Computed values

| Compound | Space group | Theory | E_form [eV per atom] |
|---|---|---|---|
| orthorhombic CaPb2Zr3O9 | #38 | DFT (PBE) | -2.71 |